Computed values

KMn2SbSe (space group I4mm), transition: Néel by r2SCAN+rVV10 fit to orders, Monte Carlo -> T_N from exchange constants fitted to spin-configuration energies 371 K